First-principles data

Q: What does PBEsol give for a film, in (11-20) orientation, of BaLaAu4 (thickness ≈ 7 Å, indices referred to the ordered cell, Ag substituted for the outermost Au) (remark: doubtful)?
A: The density of states within about 0.2 eV of the Fermi level is 0.599 states/eV per atom.

Q: What does HISS give for a (11-20) film of SrAgCu (about 11 Å thick, with Pd for the outermost Ag) (remark: doubtful)?
A: The density of states within about 0.2 eV of the Fermi level is 0.295 states/eV per atom.

Task: estimate the TASK result for a (110) slab of MgScNi (P4/mmm) (4.5 Å thin film).
Answer: density of states within about 0.2 eV of the Fermi level 0.674 states/eV per atom

Q: What does PBEsol give for a (10-11) slab of MgFe6Ge6 (P6/mmm) (3.8 Å thin film)?
A: The density of states within about 0.2 eV of the Fermi level is 0.636 states/eV per atom, the spin polarisation near the Fermi level is -27.29 % and the largest spin moment on one atom is 2.171 μB.

Q: What does HSE06 give for a (110) slab of PtPdTe4 (C2/m) (4.0 Å thin film)?
A: The density of states within about 0.2 eV of the Fermi level is 0.532 states/eV per atom.

Task: estimate the PBEsol result for a (001) slab of YIrSn (Pnma) (15.9 Å thin film).
Answer: density of states within about 0.2 eV of the Fermi level 0.580 states/eV per atom

Task: estimate the HSE06 result for a (110) slab of MnFe5Ni4 (P4mm) (5.2 Å thin film) (remark: doubtful: the run may have ended in a false, metastable or unconverged electronic or spin state).
Answer: density of states within about 0.2 eV of the Fermi level 0.233 states/eV per atom and spin polarisation near the Fermi level -24.27 %

Q: What does r²SCAN give for a (101) slab of Sr4SnP (P4/mmm) (13.1 Å thin film)?
A: The density of states within about 0.2 eV of the Fermi level is 0.537 states/eV per atom.

Task: estimate the vdW-DF-cx result for a 2D sheet of V2CAs2 (R-3m) (N = 2 layers).
Answer: density of states within about 0.2 eV of the Fermi level 0.697 states/eV per atom

Task: estimate the PBEsol result for a (010) slab of PdAu4Al (Amm2) (6.0 Å thin film) (remark: doubtful).
Answer: density of states within about 0.2 eV of the Fermi level 0.291 states/eV per atom

Task: estimate the PBEsol result for a (010) slab of Mo2Co3Si4 (Imm2) (17.3 Å thin film).
Answer: density of states within about 0.2 eV of the Fermi level 0.453 states/eV per atom

Q: What does HSE06 give for TaNbC2 (I41/amd)?
A: The density of states within about 0.2 eV of the Fermi level is 0.280 states/eV per atom.